{"compound": "orthorhombic Na₂W₂O₇", "space_group": "Cmc2₁, no. 36", "method": "r2SCAN", "shear elastic modulus [GPa]": 48, "tensile modulus [GPa]": 122}
{"compound": "tetragonal PdV₄O₉", "space_group": "P4/n, no. 85", "method": "r2SCAN+U", "shear elastic modulus [GPa]": 83.7, "tensile modulus [GPa]": 211}